Simulation summary

Formula; Symmetry; System; Method; Remark; Result; expt.
In3Sc2Te6Y; C2/m; -; HSE06; -; "calculated largest gap near EF 0.243 eV; calculated energy gap between occupied and unoccupied states 0.243 eV"; -
Cu3Ni7; C2/m; -; HSE06; -; magnetic moment 0.58 μ_B/atom; Cu0.3Ni0.7 (alloy): saturation moment per atom = 0.17 μB (150 K, 23.4 nm thick film, at 4.5 kOe, polarized neutron reflectometry)
AgAu4Ga3La2; C222; Si_Ga defect (4-fold site), 1 in every 9 substituted; PBEsol; -; substitution energy -0.10 eV; -
Hf4GaAsN2; P-6m2; -; LDA; -; DOS near EF (about ±0.4 eV) 0.298 states/eV per atom; -
C2N2TaZr3; R-3m; -; r²SCAN+SOC; doubtful: it includes the strain energy of another functional's geometry; formation energy per atom -1.46 eV per atom; -
Rh5Sn(010) surface; Cmmm; t_film = 11.6 Å; PBEsol; -; DOS near EF (about ±0.2 eV) 1.303 states/eV per atom; -
wolframite-type MoNiO4(001) surface; P2/c; t_film = 9.7 Å; LDA; not the ground state; magnetic moment 0.33 μ_B/atom; -
tetragonal STl(101) surface; I4/mcm; t_film = 7.7 Å; PBEsol; -; E_vac − E_VBM 4.88 eV; -
Cd4Mg2S2Se3Te; C2; -; r²SCAN; -; formation energy per atom -0.86 eV per atom; -
Pd3Te2; Cmcm; (100) surface, 7.8 Å film; LDA; -; vacuum work function 4.95 eV; -
AgBi2S3F; P21/m; (010) surface, 7.9 Å film; r²SCAN; -; calculated band gap 1.36 eV; -
Ca5Au4Ge; P4/mmm; (101) surface, 10.4 Å film; r²SCAN+SOC; doubtful: it includes the strain energy of another functional's geometry; surface formation energy 0.97 J/m^2; -
CuIr2Ti; P4/mmm; V_Ti^{0} defect, calculated in a cell of 32 atoms; HSEsol; -; DOS near EF (about ±0.4 eV) 0.670 states/eV per atom; -
CaAl2Te4; I422; (100) surface, 4.0 Å film; sX-LDA; -; electron affinity (EA) 3.63 eV; -
Ca4Al2N; I41/amd; (110) surface, 5.1 Å film; r²SCAN; -; surface formation energy 0.96 J/m^2; -
N2V3; R-3c; N_i^{0} defect, vanadium-rich, 40 atoms/cell; AM05; doubtful: it includes the strain energy of another functional's geometry; formation energy E_f 2.23 eV; -